Computed values

As measured, Te (P3121) has an electron affinity of 4.44 eV (298 K). HSE06 gives a (10-10)-oriented surface of trigonal Te (Te-terminated, with Te and Te beneath, from the bulk band edges) an E_vac − E_CBM of 4.3 eV. In experiments on CuI (F-43m), the electron affinity is 2.1 eV. r2SCAN+rVV10 gives a (0001)-oriented surface of β-CuI (space group #164) (I-terminated, with Cu beneath, from the bulk band edges) an E_vac − E_CBM of 2.8 eV. r2SCAN predicts that a (100)-oriented surface of BaPO3F (space group #14) (Ba-terminated, with O beneath, from the bulk band edges) has an E_vac − E_CBM of -0.3 eV. r2SCAN+U gives a (100)-oriented surface of CoSb2O6 (space group #136) (terminated by 3 O, with CoSb2 beneath, from the bulk band edges) an E_vac − E_CBM of 6.7 eV.